DFT results

We ran DFT-r2SCAN on tetragonal (P42/nmc) ZrO2 with Sc on 12.5% of the cation sites and compensating vacancies on 3.12% of the O sites (clamped to the polar phase's (001) plane at -2% biaxial strain, in its own lowest orientation, one quasi-random Zr28Sc4O62 cell) (remark: not checked against measurements) and found that its pseudocubic short-axis length is 4.972 Å, its intermediate axis length of the pseudocubic unit cell is 5.146 Å and its long-axis lattice parameter of the pseudocubic cell is 5.198 Å.